lithium molybdenum oxide (Li7MoO6) (P1) | r2SCAN+U | effective density of valence states at 300 K: 7.2e+20 per cm³ | distance to the next valence band of its spin: 1.73 eV | distance to the valence top of the other spin: 1.69 eV